| Compound | Symmetry | Functional | Remark | Energy of mixing from ScNbS4 and InNbS4 in the P2/c structure [meV/atom] |
|---|---|---|---|---|
| monoclinic ScInNb2S8 | P2 | PBEsol | doubtful: the cell and its end members may not have kept one structure | 7.090 |